Calculated properties

CdAs2 (P-3m1), (01-11) surface
functional: r2SCAN+D4
WF: 4.00 eV

intermetallic LiTiIrAl(110) surface (#216)
functional: DFT-r2SCAN
WF: 4.15 eV

thallium copper sulfide (TlCu4S3) (#123), (102)-oriented surface
functional: DFT-r2SCAN
WF: 4.90 eV

intermetallic Zr2Zn(112) surface (#139)
functional: DFT-r2SCAN
WF: 3.82 eV

AsTe(311) surface (#225)
functional: r2SCAN+rVV10
WF: 4.42 eV

scandium hafnium nitride (ScHf4N4) (#87), (110)-oriented surface
functional: DFT-r2SCAN
WF: 2.81 eV

barium cadmium bismuth antimonide (Ba3Cd2Bi2Sb2) (#12), (001)-oriented surface
functional: r2SCAN+rVV10
WF: 3.41 eV

intermetallic Sc5Ga3(10-1) surface (#12)
functional: DFT-r2SCAN
WF: 3.59 eV

Ta5V (Cmmm), (131) surface
functional: DFT-PBEsol
WF: 4.81 eV

MnPt2Se6 (C2/m), (201) surface
functional: DFT-r2SCAN
WF: 5.44 eV

Tm2Hg (Pnma), (201) surface
functional: r2SCAN+rVV10
WF: 3.43 eV

C14 MgCo2(11-20) surface (#194)
functional: DFT-r2SCAN
WF: 3.96 eV

intermetallic Sr2Ni5Zn5(100) surface (#65), without spin polarization
functional: DFT-r2SCAN
WF: 3.75 eV

intermetallic Ta8Os(211) surface (#139)
functional: r2SCAN+rVV10
WF: 4.23 eV

iron aluminum germanide (Fe8Al2Ge) (#12), (112)-oriented surface
functional: DFT-r2SCAN
WF: 4.65 eV

intermetallic Mn2Au5(001) surface (#12)
functional: DFT-r2SCAN
WF: 4.83 eV